Q: What does r2SCAN give for Cu2Sb-type AsFeMn?
A: The ΔH_f is -0.29 eV/atom.

Q: What does r2SCAN give for La6Rh5 in P-31c?
A: The ΔH_f is -0.75 eV/atom.

Q: What does r2SCAN+U+rVV10 give for NaCa6MnW8O32 in P1?
A: The ΔH_f is -2.63 eV/atom.

Task: estimate the r2SCAN result for C3Hf4MgN2 in R-3m, no. 166.
Answer: ΔH_f -1.29 eV/atom